Computed values

* braunite Mn7O12Si: r2SCAN+D4 polycrystalline shear modulus G 72.6 GPa, tensile modulus (isotropic) 193 GPa, orientation-averaged Poisson's ratio 0.331, elastic modulus C11 282 GPa, elastic modulus C12 135 GPa, elastic modulus C13 141 GPa
* GdFe3(BO3)4 (R32): DFT-PBE heat of formation -2.08 eV atom⁻¹